Q: What does PBEsol + Landauer transport give for the S-doped Σ13 (510)[001] symmetric tilt grain boundary of bcc Mo (interstitial, 1.32 solute atoms/nm²) (remark: the same calculation in r2SCAN missed its lab check on pure metals' clean boundaries; may not be converged)?
A: The solute-induced increase in specific grain boundary resistance is 0.076 fΩ m², the area-specific resistance is 0.636 fΩ m², the 1 − T̄ (T̄ = mean electron transmission probability) is 44.7 % and the Landauer conductance per unit cross-sectional area is 0.7029 ×10¹⁵ S/m².

Task: estimate the HSE06 hybrid DFT result for V_O with 2 added H near the a-Al2O3/a-In3GaZn2O8 interface (0.4 Å deep in a-Al2O3, measured from interface 1) (remark: one site in one model; the passivant doesn't stay bonded at the defect; this method missed its lab check).
Answer: isotropic part of the 1H hyperfine tensor at the atom with the largest spin, charge state +3 1377.0 MHz

Q: What does r2SCAN meta-GGA give for a free-standing 0.61 nm diameter [111] nanowire of W [Im-3m] (5 atoms per repeat) (remark: not checked against measurements)?
A: The E − E_bulk per atom at 0 K is 2.493 eV atom⁻¹ and the excess energy per unit nominal surface area at 0 K is 3.80 J/m^2.

Q: What does r2SCAN meta-GGA give for Co at the Mo/TaN coincidence phase boundary, (110) plane of Mo against the Ta-terminated (0001) plane of WC-type TaN (1 solute per 1.05 nm², 15:14 surface unit cell match, twist angle 0.4°, TaN strain 1.4% and -0.7%) (remark: this method missed its lab check; an idealized interface, with no sites tried inside the TaN; the host has moments that may be an artifact)?
A: The Rice-Wang change in work of separation per solute atom, solute on the Mo fracture surface (negative if embrittling) is -0.16 eV and the areal change in interface separation energy caused by the solute, solute left on the Mo surface is -0.02 J/m^2.

Q: What does r2SCAN meta-GGA give for Zn-site Er (Er_{Zn}) in IGZO [R3m] (ordered model, q = +1)?
A: The on-site IFC of Er (softest axis) is 19.9 eV/Å², the middle eigenvalue of the on-site force-constant matrix of Er is 19.9 eV/Å² and the Er self-force constant along the stiffest principal axis is 22.4 eV/Å².

Q: What does r2SCAN+rVV10//rev-vdW-DF2 give for dissociation of adsorbed CO into C* and O* on Ru(10-11) (remark: not checked against measurements)?
A: The ΔE_rxn (species adsorbed separately) is -0.95 eV.

Q: What does r2SCAN meta-GGA give for a free-standing (110) nanofilm (thickness 0.44 nm) of gold [Fm-3m] (d = 3 ML, current parallel to [1-10], T = 300 K) (remark: not checked against measurements)?
A: The ballistic-limit G/W is 5.67 G₀/nm, the specific ballistic conductance Gb/A is 1.00 ×10¹⁵ S/m², the Sharvin conductance per unit area relative to the bulk value is 1.11 and the σ/σ_bulk (same constant τ) is 1.06.

Task: estimate the r2SCAN+rVV10 result for anatase TiO2 with 1 Dy for Ti and 1 Ta for Ti in 8 formula units (lowest arrangement found, stress-free, space group P1, the ideal anatase cell's axes a ≤ b) (remark: this method missed its lab check; functionals disagree on whether it's polar; the cell is polar, so this may be a frozen ferroelectric's response).
Answer: polar soft-mode frequency ωSM along a 137 cm^-1, ω_soft (E ∥ b) 127 cm^-1, soft-mode frequency ωs in the c direction 269 cm^-1, relative weight of the soft mode in the phonon part of the permittivity (E ∥ a) 0.20, soft-mode fraction of the ionic dielectric tensor component ε_ion,bb 0.22 and Δε_soft/ε_ion along c 0.19